Calculated properties

## SiCl2N(C(CH3)(NCH3))(CH3)* → Me-amd* + SiCl2* on the Si-terminated CoSi2(111) surface, Me-amd: N,N'-dimethylacetamidinate
rev-vdW-DF2 results
d(N–Si) at the transition state for the bond being cleaved: 2.47 Å
rigid-slab imaginary frequency at the first-order saddle point, given as a positive number: 128 cm^-1
net charge on the adsorbate at the saddle point (Bader partitioning): -0.54 e
ZPE(TS) − ZPE(reactant state): -0.01 eV